SevenNet-l3i5 (machine-learned potential) gives CaPbRu<sub>2</sub>O<sub>6</sub> (space group I-42m) a lowest optical phonon frequency at Γ (imaginary shown as negative) of -133.9 cm-1.
GGA-PBEsol gives LiCaGa (space group P-6m2) (-1.6% (0001) biaxial strain) a mean biaxial stress (tension positive) of -1.341 GPa.